ZrGe2O6 in P-31m | DFT-r2SCAN | C11 425 GPa | C12 171 GPa | C13 157 GPa | C33 328 GPa | C44 149 GPa | C15 38.3 GPa
Ca2Pt4Al3Si in P-4m2 | DFT-r2SCAN | C11 156 GPa | C12 93.0 GPa | C13 116 GPa | C33 160 GPa | C44 48.5 GPa | C66 34.4 GPa
La2NiGaO6 in C2/m | r²SCAN+U | C11 299 GPa | C12 107 GPa | C13 115 GPa | C22 306 GPa | C23 99.9 GPa | C33 255 GPa
C26H30Cu2N4O10 in P-1 | r²SCAN+rVV10 | C45 -2.6 GPa | C46 -3.8 GPa | C56 6.3 GPa
Pt4Cu3Ge in I4/mmm | DFT-r2SCAN | C11 288 GPa | C12 172 GPa | C13 192 GPa | C33 239 GPa | C44 81.9 GPa | C66 92.6 GPa
La6AgAu in I4/mmm | DFT-r2SCAN | C11 59.2 GPa | C12 28.8 GPa | C13 28.9 GPa | C33 52.5 GPa | C44 26.6 GPa | C66 24.1 GPa
Mg2Pd2Zn3 in C2/m | DFT-r2SCAN | C11 140 GPa | C12 86.6 GPa | C13 58.9 GPa | C22 129 GPa | C23 99.7 GPa | C33 153 GPa
C5H6O6U in P21/c | r²SCAN+rVV10 | C44 15.6 GPa | C55 30.0 GPa | C66 5.4 GPa | C15 20.8 GPa | C25 5.0 GPa | C35 22.5 GPa
Tm2Te3 in Fddd | r²SCAN+rVV10 | C11 63.6 GPa | C12 17.2 GPa | C13 26.6 GPa | C22 90.4 GPa | C23 14.0 GPa | C33 78.3 GPa
Pr2WC2 in P4_2/mnm | DFT-r2SCAN | C11 252 GPa | C12 78.4 GPa | C13 89.8 GPa | C33 188 GPa | C44 65.9 GPa | C66 81.5 GPa
Ca3Au3In in Pnma | DFT-r2SCAN | C11 80.9 GPa | C12 53.6 GPa | C13 37.0 GPa | C22 86.4 GPa | C23 54.3 GPa | C33 70.6 GPa
Y2IrTe in R-3m | r²SCAN+rVV10 | C11 124 GPa | C12 45.9 GPa | C13 59.2 GPa | C33 128 GPa | C44 46.2 GPa | C14 19.6 GPa
Y3Zn3Ge in Imm2 | DFT-r2SCAN | C11 96.2 GPa | C12 56.3 GPa | C13 41.0 GPa | C22 131 GPa | C23 43.6 GPa | C33 142 GPa
MnFeGa in P6_3/mmc | DFT-r2SCAN | C11 278 GPa | C12 115 GPa | C13 58.9 GPa | C33 303 GPa | C44 61.6 GPa
La6As5F in C2/m | r²SCAN+rVV10 | C11 115 GPa | C12 35.8 GPa | C13 47.1 GPa | C22 115 GPa | C23 47.3 GPa | C33 104 GPa
ZnMn2O4 in Cm | r²SCAN+U | C11 263 GPa | C12 138 GPa | C13 111 GPa | C22 258 GPa | C23 121 GPa | C33 280 GPa
SrMnP2O7 in P2_1/c | r²SCAN+U | C11 126 GPa | C12 53.0 GPa | C13 42.4 GPa | C22 132 GPa | C23 36.8 GPa | C33 99.4 GPa
Mg7Ga3 in C2/m | DFT-r2SCAN | C46 -0.4 GPa
CsIOF4 in Pnma | DFT-r2SCAN | C44 4.7 GPa | C55 5.7 GPa | C66 9.9 GPa
Y3CrO6 in R-3 | r²SCAN+U | C15 8.7 GPa
BaPtCuAl5 in Imm2 | DFT-r2SCAN | C44 51.2 GPa | C55 54.8 GPa | C66 73.4 GPa
Y4AgTe2Se in P2/m | r²SCAN+rVV10 | C11 106 GPa | C12 36.9 GPa | C13 54.7 GPa | C22 112 GPa | C23 55.6 GPa | C33 91.9 GPa
Y8As3S4 in C2/m | DFT-r2SCAN | C44 41.2 GPa | C55 39.8 GPa | C66 38.0 GPa | C15 -0.1 GPa | C25 0.8 GPa | C35 0.2 GPa
C9H9BN6O3 in P63/m | r²SCAN+rVV10 | C11 45.9 GPa | C12 23.6 GPa | C13 0.6 GPa | C33 26.1 GPa | C44 0.6 GPa
CoPt3O8 in R-3m | r²SCAN+rVV10 | C11 376 GPa | C12 105 GPa | C13 33.0 GPa | C33 56.3 GPa | C44 15.6 GPa | C14 3.5 GPa
Ag3TeS in P-1 | DFT-r2SCAN | C11 70.0 GPa | C12 27.1 GPa | C13 32.9 GPa | C22 40.6 GPa | C23 24.5 GPa | C33 38.2 GPa
CaPdAu3 in Cmcm | DFT-r2SCAN (remark: elastically unstable) | C11 170 GPa | C12 90.7 GPa | C13 53.6 GPa | C22 170 GPa | C23 79.5 GPa | C33 129 GPa
Sc2Cu3Ag in P4mm | DFT-r2SCAN | C11 135 GPa | C12 96.9 GPa | C13 83.8 GPa | C33 175 GPa | C44 46.2 GPa | C66 92.2 GPa
Tb2Fe2Si2C in C2/m | DFT-r2SCAN | C46 5.3 GPa
Nb2Co4Zn3 in C2/m | DFT-r2SCAN | C11 304 GPa | C12 109 GPa | C13 81.2 GPa | C22 309 GPa | C23 76.7 GPa | C33 335 GPa
La4SnSe2S in Imma | r²SCAN+rVV10 | C11 115 GPa | C12 69.5 GPa | C13 17.7 GPa | C22 117 GPa | C23 20.3 GPa | C33 168 GPa
Li8NbO6 in P-1 | DFT-r2SCAN | C11 196 GPa | C12 66.8 GPa | C13 54.6 GPa | C22 182 GPa | C23 65.7 GPa | C33 195 GPa